Simulation summary

| Crystal | System | Method | Remark | Result |
|---|---|---|---|---|
| first transition state in the aqueous cleavage of the Ge-Ge bond of Ge(GeH3)(OH)2-GeH3 (a cluster model of germanium) by HF with H3O⁺ | 3 further explicit waters, etchant at 1 mol/L, its parts already together, associative path; at this point: Ge-F forms and 2 H transfers | ωB97M-V/SMD//B3LYP-D4 | - | Ge-Ge Wiberg bond order (bond to the leaving group) 0.95; central Ge atomic charge (IAO) 0.87 e; leaving-germanium IAO charge 0.32 e; Wiberg bond index of the forming Ge–F bond 0.24 |
| transition state in the aqueous cleavage of the Ge-Ge bond of GeH(GeH3)(OH)-GeH3 (a cluster model of germanium) by HF | 3 further explicit waters, etchant at 1 mol/L, direct path with no adduct; at this point: Ge-F forms, Ge-Ge breaks and 2 H transfers | ωB97M-V/SMD//B3LYP-D4 | - | Ge-Ge Wiberg bond order (bond to the leaving group) 0.04; central Ge atomic charge (IAO) 1.06 e; leaving-germanium IAO charge -0.36 e; Wiberg bond index of the forming Ge–F bond 0.58 |
| transition state in the aqueous cleavage of the Ge-Ge bond of Ge(SiH3)2(OH)-GeH3 (a cluster model of SiGe) by HF | 3 further explicit waters, etchant at 1 mol/L, direct path with no adduct; at this point: Ge-F forms, Ge-Ge breaks and 4 H transfers | ωB97M-V/SMD//B3LYP-D4 | - | Ge-Ge Wiberg bond order (bond to the leaving group) 0.13; central Ge atomic charge (IAO) 0.84 e; leaving-germanium IAO charge -0.36 e; Wiberg bond index of the forming Ge–F bond 0.56 |
| the second transition state in the aqueous oxidation of the Ge-Ge bond of Ge(GeH3)(OH)2-GeH3 (a cluster model of germanium) by peracetic acid | 3 further explicit waters, etchant at 1 mol/L, multistep oxidation; at this point: Ge-O forms, Ge-Ge breaks and O-O breaks | ωB97M-V/SMD//B3LYP-D4 | - | Ge-Ge Wiberg bond order (bond to the leaving group) 0.69; central Ge atomic charge (IAO) 1.01 e; leaving-germanium IAO charge 0.28 e |
| second transition state in the aqueous cleavage of the Ge-Ge bond of GeF3-GeH3 (a cluster model of germanium) by HF | 3 further explicit waters, etchant at 1 mol/L, associative path; at this point: Ge-O forms, Ge-Ge breaks and H transfer | ωB97M-V/SMD//B3LYP-D4 | - | Ge-Ge Wiberg bond order (bond to the leaving group) 0.40; central Ge atomic charge (IAO) 1.68 e; leaving-germanium IAO charge 0.28 e; Wiberg bond index of the forming Ge–O bond 0.39 |
| the second transition state in the aqueous oxidation of the Ge-Ge bond of Ge(GeH3)(SiH3)(OH)-GeH3 (a cluster model of SiGe) by H2O2 | 3 further explicit waters, etchant at 1 mol/L, multistep oxidation; at this point: Ge-O forms, Ge-Ge breaks, O-O breaks and H transfer | ωB97M-V/SMD//B3LYP-D4 | - | Ge-Ge Wiberg bond order (bond to the leaving group) 0.66; central Ge atomic charge (IAO) 0.62 e; leaving-germanium IAO charge 0.13 e |
| second transition state in the aqueous cleavage of the Ge-Ge bond of Ge(GeH3)(OH)2-GeH3 (a cluster model of germanium) by water (helped by NH3) | 3 further explicit waters, etchant at 1 mol/L, associative path; at this point: Ge-Ge breaks | ωB97M-V/SMD//B3LYP-D4 | - | Ge-Ge Wiberg bond order (bond to the leaving group) 0.21; central Ge atomic charge (IAO) 1.26 e; leaving-germanium IAO charge -0.35 e |
| first transition state in the aqueous cleavage of the Ge-Ge bond of Ge(GeH3)(OH)2-GeH3 (a cluster model of germanium) by two HF | 3 further explicit waters, etchant at 1 mol/L, its parts already together, associative path; at this point: Ge-F forms and 2 H transfers | ωB97M-V/SMD//B3LYP-D4 | - | Ge-Ge Wiberg bond order (bond to the leaving group) 0.94; central Ge atomic charge (IAO) 0.93 e; leaving-germanium IAO charge 0.27 e; Wiberg bond index of the forming Ge–F bond 0.24 |
| GeH(GeH3)(OH)-GeH3 in an aqueous medium | before any attack on the bond shown by the dash | ωB97M-V/SMD//B3LYP-D4 | - | Ge-Ge Wiberg bond order (bond to the leaving group) 0.96; central Ge atomic charge (IAO) 0.59 e; leaving-germanium IAO charge 0.25 e; E_HOMO -9.004 eV; LUMO energy (may be a diffuse state) 1.026 eV |
| transition state in the aqueous oxidation of the Ge-Ge bond of GeH(GeH3)2-GeH3 (a cluster model of germanium) by HO2⁻ | 3 further explicit waters, etchant at 1 mol/L, one-step oxidation; at this point: 2 Ge-O bonds form, Ge-Ge breaks and O-O breaks | ωB97M-V/SMD//B3LYP-D4 | - | Ge-Ge Wiberg bond order (bond to the leaving group) 0.46; central Ge atomic charge (IAO) -0.13 e; leaving-germanium IAO charge 0.61 e; Wiberg bond index of the forming Ge–O bond 0.18 |
| the first transition state in the aqueous cleavage of the Ge-Ge bond of GeH2(OH)-GeH3 (a cluster model of germanium) by HF2⁻ | 3 further explicit waters, etchant at 1 mol/L, direct path with no adduct; at this point: Ge-F forms and Ge-Ge breaks | ωB97M-V/SMD//B3LYP-D4 | the vibrations don't confirm a saddle | Ge-Ge Wiberg bond order (bond to the leaving group) 0.13; central Ge atomic charge (IAO) 1.17 e; leaving-germanium IAO charge -0.39 e; Wiberg bond index of the forming Ge–F bond 0.53 |
| the second transition state in the aqueous cleavage of the Ge-Ge bond of Ge(GeH3)(OH)2-GeH3 (a cluster model of germanium) by HF with H3O⁺ | 3 further explicit waters, etchant at 1 mol/L, its parts already together, associative path; at this point: Ge-Ge breaks and 2 H transfers | ωB97M-V/SMD//B3LYP-D4 | - | Ge-Ge Wiberg bond order (bond to the leaving group) 0.08; central Ge atomic charge (IAO) 1.37 e; leaving-germanium IAO charge -0.37 e |